Simulation summary

Ba2Nb2O7 in P-1 | an optimally tuned hybrid (PBE-based) | tuned short-range Hartree–Fock exchange fraction 25.4 % | spread of the WF selected for tuning 1.13 Å²
PbCuAsS3 in Pmn21 | an optimally tuned hybrid (PBE-based) | tuned short-range Hartree–Fock exchange fraction 23.1 % | spread of the WF selected for tuning 4.09 Å²
Ba3Si2As4 in C2/c | an optimally tuned hybrid (PBE-based) | tuned short-range Hartree–Fock exchange fraction 27.7 % | spread of the WF selected for tuning 3.89 Å²
Ca2Sb2O7 in Imma | an optimally tuned hybrid (PBE-based) | tuned short-range Hartree–Fock exchange fraction 28.6 % | spread of the WF selected for tuning 1.00 Å²
LaAuO3 in Pbcm | an optimally tuned hybrid (PBE-based) | tuned short-range Hartree–Fock exchange fraction 21.7 % | spread of the WF selected for tuning 1.32 Å²
RbLa2Ti2TaO10 in P4mm | an optimally tuned hybrid (PBE-based) | tuned short-range Hartree–Fock exchange fraction 26.3 % | spread of the WF selected for tuning 1.18 Å²
zincblende cadmium(II) selenide | an optimally tuned hybrid (PBE-based) | tuned short-range Hartree–Fock exchange fraction 31.9 % | spread of the WF selected for tuning 2.90 Å²
Cu2MgSiTe4 in I-42m | an optimally tuned hybrid (PBE-based) | tuned short-range Hartree–Fock exchange fraction 34.3 % | spread of the WF selected for tuning 3.05 Å²
NaCl-type strontium monoxide | an optimally tuned hybrid (PBE-based) | tuned short-range Hartree–Fock exchange fraction 26.5 % | spread of the WF selected for tuning 1.36 Å²
CsCu5S3 in Pmma | an optimally tuned hybrid (PBE-based) | tuned short-range Hartree–Fock exchange fraction 23.9 % | spread of the WF selected for tuning 0.59 Å²
MgGaF5 in C2/c | an optimally tuned hybrid (PBE-based) | tuned short-range Hartree–Fock exchange fraction 45.3 % | spread of the WF selected for tuning 0.57 Å²
Pb(OH)Br (lead bromide hydroxide) in C2/m | an optimally tuned hybrid (PBE-based) | tuned short-range Hartree–Fock exchange fraction 38.2 % | spread of the WF selected for tuning 2.39 Å²
K2NaGaAs2 in Ibam | an optimally tuned hybrid (PBE-based) | tuned short-range Hartree–Fock exchange fraction 27.3 % | spread of the WF selected for tuning 3.35 Å²
ordered ZnSe0.8S0.2 in I-4 | an optimally tuned hybrid (PBE-based) | tuned short-range Hartree–Fock exchange fraction 34.0 % | spread of the WF selected for tuning 3.22 Å²
InAlP2 in P-4m2 | an optimally tuned hybrid (PBE-based) | tuned short-range Hartree–Fock exchange fraction 24.2 % | spread of the WF selected for tuning 3.60 Å²
ordered Mg0.5Hg0.25Cd0.25Se in I-42m | an optimally tuned hybrid (PBE-based) | tuned short-range Hartree–Fock exchange fraction 35.8 % | spread of the WF selected for tuning 2.83 Å²
Sr2YNbO6 in P21/c | an optimally tuned hybrid (PBE-based) | tuned short-range Hartree–Fock exchange fraction 24.7 % | spread of the WF selected for tuning 1.28 Å²
Cu2CdSiTeSe3 in Cm | an optimally tuned hybrid (PBE-based) | tuned short-range Hartree–Fock exchange fraction 27.2 % | spread of the WF selected for tuning 0.71 Å²
Cu2Al2TeSe3 in C2 | an optimally tuned hybrid (PBE-based) | tuned short-range Hartree–Fock exchange fraction 26.7 % | spread of the WF selected for tuning 4.41 Å²
ordered MgTe0.25Se0.75 in P-43m | an optimally tuned hybrid (PBE-based) | tuned short-range Hartree–Fock exchange fraction 44.5 % | spread of the WF selected for tuning 2.73 Å²
KZnAs in P6_3/mmc | an optimally tuned hybrid (PBE-based) | tuned short-range Hartree–Fock exchange fraction 29.5 % | spread of the WF selected for tuning 3.72 Å²
epsilon-Ag2V4O11 in C2/m | an optimally tuned hybrid (PBE-based) | tuned short-range Hartree–Fock exchange fraction 38.3 % | spread of the WF selected for tuning 0.95 Å²
Ag2HgSiSe4 in I-42m | an optimally tuned hybrid (PBE-based) | tuned short-range Hartree–Fock exchange fraction 30.7 % | spread of the WF selected for tuning 2.36 Å²
InNbO4 in P2/c | an optimally tuned hybrid (PBE-based) | tuned short-range Hartree–Fock exchange fraction 22.2 % | spread of the WF selected for tuning 1.15 Å²